Calculated properties

We ran HISS on an N dangling bond (backed by two Si) near the interface of Si3N4 on the polar faces of GaN (4.6 Å into the amorphous Si3N4 from interface 2, the N face, (000-1), of GaN against Si3N4) (remark: one site in one model; shallow levels aren't counted; the defect moves or rebonds away from this site) and found that its stable charge state at the VBM of GaN is 1 e and its lowest-energy charge state with the Fermi level at the GaN CBM is -1 e.